Computed values

Compound; Symmetry; Theory; Result
MnPd₅Zn₆; Immm; r²SCAN; "partial DOS of Mn 3d states at EF per eV and Mn atom 0.44; partial DOS of Pd 4d states at EF per eV and Pd atom 0.12; partial DOS of Zn 3d states at EF per eV and Zn atom 0.007"
AgPdSe₂; R3̄m; r²SCAN; "partial DOS of Ag 4d states at EF per eV and Ag atom 0.054; partial DOS of Pd 4d states at EF per eV and Pd atom 0.59; partial DOS of Se 4p states at EF per eV and Se atom 0.47"
MgGa₄Al₄; I4/mmm; r²SCAN; "partial DOS of Ga 4s states at EF per eV and Ga atom 0.12; partial DOS of Ga 4p states at EF per eV and Ga atom 0.26; partial DOS of Al 3p states at EF per eV and Al atom 0.26"
SrIn₂Al₂; I4/mmm; r²SCAN; "partial DOS of Sr 4d states at EF per eV and Sr atom 0.13; partial DOS of In 5s states at EF per eV and In atom 0.063; partial DOS of In 5p states at EF per eV and In atom 0.12; partial DOS of Al 3p states at EF per eV and Al atom 0.18"
YFe6In6; Immm; r²SCAN; "partial DOS of Y 4d states at EF per eV and Y atom 0.69; partial DOS of Fe 3d states at EF per eV and Fe atom 0.82; partial DOS of In 5s states at EF per eV and In atom 0.030; partial DOS of In 5p states at EF per eV and In atom 0.24"
LiSr₂Ge₃; Fmmm; r²SCAN; "partial DOS of Sr 4d states at EF per eV and Sr atom 0.20; partial DOS of Ge 4s states at EF per eV and Ge atom 0.003; partial DOS of Ge 4p states at EF per eV and Ge atom 0.18"
Sr₂Mg; P4/mmm; r²SCAN; partial DOS of Sr 4d states at EF per eV and Sr atom 1.03
Mg₄Ir₂B₃; C2/m; r²SCAN; "partial DOS of Ir 5d states at EF per eV and Ir atom 0.30; partial DOS of B 2p states at EF per eV and B atom 0.27"
Nb₄GaAl; P4/mcc; r²SCAN; "partial DOS of Nb 4d states at EF per eV and Nb atom 0.75; partial DOS of Ga 4s states at EF per eV and Ga atom 0.009; partial DOS of Ga 4p states at EF per eV and Ga atom 0.12; partial DOS of Al 3p states at EF per eV and Al atom 0.12"
MnGaSi; I4/mmm; r²SCAN; "partial DOS of Mn 3d states at EF per eV and Mn atom 0.85; partial DOS of Ga 4s states at EF per eV and Ga atom 0.028; partial DOS of Ga 4p states at EF per eV and Ga atom 0.25; partial DOS of Si 3p states at EF per eV and Si atom 0.052"
Ag₄MgF₇; C2/m; r²SCAN; "partial DOS of Ag 4d states at EF per eV and Ag atom 0.76; partial DOS of F 2p states at EF per eV and F atom 0.19"
Y8CN3; R-3m; r2SCAN+rVV10; "partial DOS of Y 4d states at EF per eV and Y atom 0.69; partial DOS of C 2p states at EF per eV and C atom 0.095; partial DOS of N 2p states at EF per eV and N atom 0.040"
Ca₂Ir₂Si; C2/c; r²SCAN; "partial DOS of Ca 3d states at EF per eV and Ca atom 0.13; partial DOS of Ir 5d states at EF per eV and Ir atom 0.21; partial DOS of Si 3p states at EF per eV and Si atom 0.19"
YScAgGa; F4̄3m; r²SCAN; "partial DOS of Y 4d states at EF per eV and Y atom 0.81; partial DOS of Sc 3d states at EF per eV and Sc atom 1.07; partial DOS of Ag 4d states at EF per eV and Ag atom 0.067; partial DOS of Ga 4s states at EF per eV and Ga atom 0.015; partial DOS of Ga 4p states at EF per eV and Ga atom 0.11"
PdAu₂Ga₄; C2/m; r²SCAN; "partial DOS of Pd 4d states at EF per eV and Pd atom 0.15; partial DOS of Au 5d states at EF per eV and Au atom 0.060; partial DOS of Ga 4s states at EF per eV and Ga atom 0.071; partial DOS of Ga 4p states at EF per eV and Ga atom 0.28"
Sr₃Ir; Cmcm; r2SCAN+rVV10; "partial DOS of Sr 4d states at EF per eV and Sr atom 0.48; partial DOS of Ir 5d states at EF per eV and Ir atom 0.28"
CrMn₃Ge; Cm; r²SCAN; "partial DOS of Cr 3d states at EF per eV and Cr atom 0.71; partial DOS of Mn 3d states at EF per eV and Mn atom 0.59; partial DOS of Ge 4s states at EF per eV and Ge atom 0.031; partial DOS of Ge 4p states at EF per eV and Ge atom 0.30"
Pd₃VS₄; P4̄3m; r²SCAN; "partial DOS of Pd 4d states at EF per eV and Pd atom 1.43; partial DOS of V 3d states at EF per eV and V atom 1.18; partial DOS of S 3p states at EF per eV and S atom 1.06"
CaFe₂Si₂B; P4/mmm; r²SCAN; "partial DOS of Ca 3d states at EF per eV and Ca atom 0.21; partial DOS of Fe 3d states at EF per eV and Fe atom 0.53; partial DOS of Si 3p states at EF per eV and Si atom 0.20; partial DOS of B 2p states at EF per eV and B atom 0.077"
BaAgSi₂; Cmcm; r²SCAN; "partial DOS of Ba 5d states at EF per eV and Ba atom 0.38; partial DOS of Ag 4d states at EF per eV and Ag atom 0.070; partial DOS of Si 3p states at EF per eV and Si atom 0.37"
Hf₆MnFe₅; Immm; r²SCAN; "partial DOS of Hf 5d states at EF per eV and Hf atom 0.11; partial DOS of Mn 3d states at EF per eV and Mn atom 0.27; partial DOS of Fe 3d states at EF per eV and Fe atom 0.17"
Sc₂TaIr₉; P4/mmm; r²SCAN; "partial DOS of Sc 3d states at EF per eV and Sc atom 0.56; partial DOS of Ta 5d states at EF per eV and Ta atom 0.52; partial DOS of Ir 5d states at EF per eV and Ir atom 0.82"
RhBi; Pnma; r²SCAN; "partial DOS of Rh 4d states at EF per eV and Rh atom 0.58; partial DOS of Bi 6s states at EF per eV and Bi atom 0.073; partial DOS of Bi 6p states at EF per eV and Bi atom 0.22"
YMg₆Ag₄; P6̄m2; r²SCAN; "partial DOS of Y 4d states at EF per eV and Y atom 1.76; partial DOS of Ag 4d states at EF per eV and Ag atom 0.035"
MgZr₆Zn; Pm3̄; r²SCAN; "partial DOS of Zr 4d states at EF per eV and Zr atom 1.27; partial DOS of Zn 3d states at EF per eV and Zn atom 0.014"
CdPd₃O₄; Pm3̄n; r²SCAN; "partial DOS of Cd 4d states at EF per eV and Cd atom 0.00; partial DOS of Pd 4d states at EF per eV and Pd atom 0.28; partial DOS of O 2p states at EF per eV and O atom 0.051"
SrMg₂InSi; I4mm; r²SCAN; "partial DOS of Sr 4d states at EF per eV and Sr atom 0.27; partial DOS of In 5s states at EF per eV and In atom 0.024; partial DOS of In 5p states at EF per eV and In atom 0.54; partial DOS of Si 3p states at EF per eV and Si atom 0.14"
Ti₆IrN; P1̄; r²SCAN; "partial DOS of Ti 3d states at EF per eV and Ti atom 0.74; partial DOS of Ir 5d states at EF per eV and Ir atom 0.15; partial DOS of N 2p states at EF per eV and N atom 0.033"
BaPd₂AsP; I4/mmm; r²SCAN; "partial DOS of Ba 5d states at EF per eV and Ba atom 0.22; partial DOS of Pd 4d states at EF per eV and Pd atom 0.24; partial DOS of As 4s states at EF per eV and As atom 0.017; partial DOS of As 4p states at EF per eV and As atom 0.36; partial DOS of P 3p states at EF per eV and P atom 0.38"
Mg₅Au₃Zn; P6₃/mcm; r²SCAN; "partial DOS of Au 5d states at EF per eV and Au atom 0.036; partial DOS of Zn 3d states at EF per eV and Zn atom 0.004"
La₂BC₂; I4/mmm; r²SCAN; "partial DOS of La 5d states at EF per eV and La atom 0.44; partial DOS of La 4f states at EF per eV and La atom 0.078; partial DOS of B 2p states at EF per eV and B atom 0.12; partial DOS of C 2p states at EF per eV and C atom 0.10"
Ta₄ZnSi; P4/mcc; r²SCAN; "partial DOS of Ta 5d states at EF per eV and Ta atom 0.70; partial DOS of Zn 3d states at EF per eV and Zn atom 0.023; partial DOS of Si 3p states at EF per eV and Si atom 0.089"